Simulation summary

orthorhombic O$_4$VY (#63), Pb replacing Y, sublattice concentration 1/6
functional: PBEsol+U
net spin magnetisation per cell: 0.999 Bohr magnetons
maximum local spin moment: 0.226 Bohr magnetons